First-principles data

## MoIr5 in Cmmm
DFT-HSE06 results
remark: without LO-TO splitting
maximum zone-center phonon frequency (no LO-TO splitting): 238 cm^-1